Computed values

Formula & Symmetry & System & Functional & Remark & Result \\
\hline
Ti4MoSi3 & Cmmm & neutral Ti vacancy, 32-atom cell & r2SCAN & - & density of electronic states g(E) within roughly 0.4 eV on either side of the Fermi level 0.679 states/eV per atom \\
Sc4TeSe & P21/m & Mo substituting for Sc (11-fold site), 1 in 16 & PBEsol & - & density of electronic states g(E) within roughly 0.4 eV on either side of the Fermi level 0.918 states/eV per atom \\
ordered In$_{0.75}$Ga$_{0.25}$Te & Cmmm & neutral vacancy on the indium sublattice (VIn) (site 1 of 2), cell size N$_{atoms}$ = 32 & MS1 & - & density of electronic states g(E) within roughly 0.4 eV on either side of the Fermi level 0.370 states/eV per atom \\
Sr$_{2}$Ca$_{2}$Au & C2/m & potassium on the strontium site (KSr), 1-in-12 replacement & HSE12s & doubtful: the cells may differ in a second way, such as a distortion that only some of them made, so their differences needn't come from the stated change & density of electronic states g(E) within roughly 0.4 eV on either side of the Fermi level 0.830 states/eV per atom \\
Ta2Nb2Ru & I4/mmm & - & HSE06 & - & density of electronic states g(E) within roughly 0.4 eV on either side of the Fermi level 0.485 states/eV per atom \\
ZnSbN & Cm & cadmium on the zinc site (CdZn) (site 2 of 2), 1-in-10 replacement & LDA & doubtful: the average over energy may be far from the value at the Fermi level itself, and can even change the other way & density of electronic states g(E) within roughly 0.4 eV on either side of the Fermi level 0.197 states/eV per atom \\
Pd8SeS & P-4 & - & HSE06 & - & density of electronic states g(E) within roughly 0.4 eV on either side of the Fermi level 0.364 states/eV per atom \\
Sr2CaRuO6 & P21/c & Ir substituting for Ru, 1 in 4 & LDA & - & density of electronic states g(E) within roughly 0.4 eV on either side of the Fermi level 0.522 states/eV per atom; degree of spin polarisation around E$_{F}$ 25.39 %; total magnetic moment per cell 5.942 Bohr magnetons; largest single-site spin moment (m$_{max}$) 0.976 Bohr magnetons \\
HfTa$_{5}$N$_{6}$ & P$\bar{3}$m1 & neutral nitrogen interstitial ($\mathrm{N_{i}}$), cell size N$_{atoms}$ = 48 & TM & - & density of electronic states g(E) within roughly 0.4 eV on either side of the Fermi level 0.297 states/eV per atom \\
Co$_{2}$NiB & C2 & iron on the nickel site (FeNi), 1-in-8 replacement & r2SCAN & - & density of electronic states g(E) within roughly 0.4 eV on either side of the Fermi level 0.678 states/eV per atom; degree of spin polarisation around E$_{F}$ -49.32 %; total magnetic moment per cell 29.14 Bohr magnetons; largest single-site spin moment (m$_{max}$) 2.782 Bohr magnetons \\
rock-salt InP & - & germanium on the phosphorus site (GeP), 1-in-16 replacement & SG4 & - & density of electronic states g(E) within roughly 0.4 eV on either side of the Fermi level 0.474 states/eV per atom \\
HfNi$_{4}$Si$_{2}$ & P4$_{2}$/mnm & neutral nickel-on-silicon antisite defect (NiSi), cell size N$_{atoms}$ = 28 & r2SCAN & - & density of electronic states g(E) within roughly 0.4 eV on either side of the Fermi level 0.729 states/eV per atom \\
MgSnIn$_{4}$S$_{8}$ & R3m & neutral vacancy on the sulfur sublattice (VS) (next to 2 In, 1 Mg and 1 Sn), cell size N$_{atoms}$ = 28 & OFR2 & doubtful: the average over energy may be far from the value at the Fermi level itself, and can even change the other way & density of electronic states g(E) within roughly 0.4 eV on either side of the Fermi level 0.048 states/eV per atom \\
Pd$_{7}$Au & Fm$\bar{3}$m & cobalt on the palladium site (CoPd) (next to 2 Au and 10 Pd), 1-in-28 replacement & HSE06 & - & density of electronic states g(E) within roughly 0.4 eV on either side of the Fermi level 0.564 states/eV per atom; degree of spin polarisation around E$_{F}$ -67.72 %; total magnetic moment per cell 13.27 Bohr magnetons; largest single-site spin moment (m$_{max}$) 2.588 Bohr magnetons \\
HfTiMoSi$_{6}$ & P2 & - & BEEF-vdW & - & density of electronic states g(E) within roughly 0.4 eV on either side of the Fermi level 0.294 states/eV per atom \\
Pt$_{2}$Te$_{3}$ & R$\bar{3}$m & tin on the platinum site (SnPt) (next to 6 Te), 1-in-16 replacement & PBEsol & - & density of electronic states g(E) within roughly 0.4 eV on either side of the Fermi level 0.347 states/eV per atom \\
Ca$_{3}$Cu$_{7}$Ga$_{2}$ & C2/m & - & HSE06 & - & density of electronic states g(E) within roughly 0.4 eV on either side of the Fermi level 0.383 states/eV per atom \\
BaAg2VS4 & I222 & neutral Ag vacancy, 32-atom cell & r2SCAN & - & density of electronic states g(E) within roughly 0.4 eV on either side of the Fermi level 0.259 states/eV per atom; degree of spin polarisation around E$_{F}$ 92.44 %; total magnetic moment per cell 3.018 Bohr magnetons; largest single-site spin moment (m$_{max}$) 0.983 Bohr magnetons \\
FeIr$_{3}$ & P4/mmm & tungsten on the iron site (WFe), 1-in-8 replacement & HSE06 & - & density of electronic states g(E) within roughly 0.4 eV on either side of the Fermi level 0.639 states/eV per atom; degree of spin polarisation around E$_{F}$ 3.48 %; total magnetic moment per cell 4.499 Bohr magnetons; largest single-site spin moment (m$_{max}$) 3.685 Bohr magnetons \\
Mn$_{3}$Fe$_{8}$Si$_{5}$ & Pm$\bar{3}$m & neutral vacancy on the silicon sublattice (VSi) (site 2 of 3), cell size N$_{atoms}$ = 32 & r2SCAN & doubtful & density of electronic states g(E) within roughly 0.4 eV on either side of the Fermi level 0.532 states/eV per atom; degree of spin polarisation around E$_{F}$ 71.03 %; total magnetic moment per cell 14.03 Bohr magnetons; largest single-site spin moment (m$_{max}$) 2.781 Bohr magnetons \\
ZrNb$_{2}$MoS$_{8}$ & P3m1 & neutral molybdenum-on-niobium antisite defect (MoNb) (site 2 of 2), cell size N$_{atoms}$ = 36 & HSE06 & - & density of electronic states g(E) within roughly 0.4 eV on either side of the Fermi level 0.204 states/eV per atom; degree of spin polarisation around E$_{F}$ -41.03 %; largest single-site spin moment (m$_{max}$) 0.592 Bohr magnetons \\
Ti$_{6}$Co$_{2}$NiPd$_{3}$ & Cmmm & - & PBEsol & - & density of electronic states g(E) within roughly 0.4 eV on either side of the Fermi level 1.186 states/eV per atom; Hill-averaged shear modulus G$_{H}$ 48.91 GPa; VRH Young's modulus 134.5 GPa; Poisson's ratio (Voigt–Reuss–Hill average) 0.375; aggregate compressional wave velocity V$_{P}$ 5.585 km s⁻¹; transverse acoustic velocity v$_{T}$ in polycrystalline form 2.500 km s⁻¹ \\
RuPdAs & F$\bar{4}$3m & - & r2SCAN+D3(BJ)-ATM & - & density of electronic states g(E) within roughly 0.4 eV on either side of the Fermi level 0.471 states/eV per atom \\
Ti$_{5}$Ta$_{5}$W$_{2}$ & C2/m & niobium on the tantalum site (NbTa) (site 1 of 3), 1-in-15 replacement & vdW-DF3-opt2 & - & density of electronic states g(E) within roughly 0.4 eV on either side of the Fermi level 1.375 states/eV per atom \\
Cu$_{4}$Ge & I4/m & - & PBEsol & - & density of electronic states g(E) within roughly 0.4 eV on either side of the Fermi level 0.268 states/eV per atom \\
Cr$_{2}$Rh & Fd$\bar{3}$m & - & HSE06 & - & density of electronic states g(E) within roughly 0.4 eV on either side of the Fermi level 0.518 states/eV per atom \\
Ru$_{2}$Ni$_{5}$Ge$_{2}$Si$_{2}$ & P3m1 & aluminum on the nickel site (AlNi) (next to 1 Ge, 3 Ni, 6 Ru and 4 Si), 1-in-15 replacement & HSE06 & - & density of electronic states g(E) within roughly 0.4 eV on either side of the Fermi level 0.277 states/eV per atom \\
Y$_{5}$BSe$_{4}$ & I4/m & scandium on the yttrium site (ScY) (next to 2 B and 4 Se), 1-in-15 replacement & PBEsol & - & density of electronic states g(E) within roughly 0.4 eV on either side of the Fermi level 0.335 states/eV per atom \\
Rh2AgSn4 & R-3m & Ru substituting for Rh, 1 in 8 & PBEsol & - & density of electronic states g(E) within roughly 0.4 eV on either side of the Fermi level 0.438 states/eV per atom \\
rock-salt InTe & - & tin on the indium site (SnIn), 1-in-16 replacement & PBEsol & - & density of electronic states g(E) within roughly 0.4 eV on either side of the Fermi level 0.433 states/eV per atom \\
Nb$_{3}$As$_{2}$P & Imm2 & neutral vacancy on the niobium sublattice (VNb) (site 2 of 4), cell size N$_{atoms}$ = 36 & r2SCAN+SOC & - & density of electronic states g(E) within roughly 0.4 eV on either side of the Fermi level 0.429 states/eV per atom \\
ordered Mg$_{0.5}$Zn$_{0.5}$Hf$_{0.5}$Zr$_{0.5}$ & P4mm & tantalum on the hafnium site (TaHf), 1-in-8 replacement & BEEF-vdW & - & density of electronic states g(E) within roughly 0.4 eV on either side of the Fermi level 0.741 states/eV per atom \\